Compound & Space group & Theory & Mean imaginary dielectric constant ε₂ due to interband transitions at wavelengths of 800 to 2500 nm \\
\hline
B3 C2 La2 & Cmmm, orthorhombic & r2SCAN & 13 \\
Ca3 Ge4 Zn4 & Immm, orthorhombic & r2SCAN & 12 \\
Ba1 Cu1 Sn2 & Cmmm, orthorhombic & r2SCAN & 22 \\
Mg2 Sn1 Zr1 & P4/mmm, tetragonal & r2SCAN & 21 \\